Simulation summary

According to RPBE ΔSCF on r2SCAN+rVV10 geometries, a surface Ir atom (bonded to 9 Ir, and to O of the adsorbate; 1.2 Å below the adsorbate-free surface's top heavy atom; one of 2 alike) beside reacted Si(OEt)4 (split into C6H15O3Si (on Ir and O) and C2H5O (on Ir)) on O-covered Ir(111) (0.25 ML, fcc sites, 2×2) (adsorbed at an areal density of 0.98/nm²) (remark: its lab check passed, but had no case like this; other products may be lower) has a binding energy of the Ir 4f7/2 photoemission line (zero at the Fermi level, calibrated using one measured line) of 60.68 eV and a ΔBE(Ir 4f7/2) vs. the substrate peak of -0.13 eV.